Calculated properties

KFeCl<sub>4</sub> in No. 14 was studied in r2SCAN+U+rVV10, where its magnetic moment per atom equals 0.00 μB per atom.

Within r2SCAN+U, Mg<sub>2</sub>Ni<sub>3</sub>O<sub>8</sub> in No. 12 is found to have a volume of 9.6 Å3/atom.

Rh<sub>3</sub>CdPb<sub>2</sub> in No. 191 was studied in r²SCAN, where its formation energy per atom equals -0.12 eV/atom.

Within HSE, LiScPN3 in Cc is found to have a magnetic moment per atom of 0.00 μB per atom.